Simulation summary

1. CaHfSe3 (space group Pnma): r2SCAN calculated min. direct gap 0.71 eV
2. InTaN (space group Pmm2): r2SCAN total magnetic moment per atom 0.00 μ_B/atom
3. scandium manganese silicide (ScMnSi) (space group P4/nmm, tetragonal): r2SCAN maximum local magnetic moment 3.30 μ_B, magnetization 0.00 T, absolute value of the spin polarization at EF 0.00 %, energy by which FM order is favored over the best competing order -28 meV per magnetic atom
4. manganese palladium boride (Mn2Pd2B) (space group P4/mmm, tetragonal), (001)-oriented surface: r2SCAN (remark: perhaps lowered by a distortion) specific surface energy 1.26 J/m2
5. palladium hafnium oxide (PdHf2O5) (space group P2_12_12_1, orthorhombic): r2SCAN calculated min. direct gap 1.54 eV
6. lutetium iridium oxide (LuIrO4) (space group Cmmm, orthorhombic): r2SCAN density ρ 9.66 g/cm^3, E_hull (compound itself excluded from the hull) 42 meV per atom, cohesive energy of the solid 5.86 eV atom⁻¹
7. chromium niobium oxide (Cr2Nb5O4) (space group I4/mmm, tetragonal): r2SCAN bulk elastic modulus 239 GPa
8. lanthanum yttrium sulfide (La2YS5) (space group P-1, triclinic), no spin: r²SCAN+rVV10 density ρ 4.51 g/cm^3, cohesive energy of the solid 5.87 eV atom⁻¹
9. sodium tungsten oxide (Na4WO5) (space group C2/m, monoclinic): HSE06 calculated band gap 4.98 eV
10. Ge2SiP4 (space group Pnma): r²SCAN+rVV10 E_f -0.06 eV atom⁻¹
11. iron cobalt palladium nitride (Fe5CoPd2N2) (space group I4/mmm, tetragonal): r2SCAN maximum local magnetic moment 2.75 μ_B, magnetization 1.70 T, absolute value of the spin polarization at EF 74 %, energy by which FM order is favored over the best competing order 66 meV per magnetic atom
12. copper cobalt indium oxide (CuCoInO4) (space group P-1, triclinic): r²SCAN+U calculated band gap 1.34 eV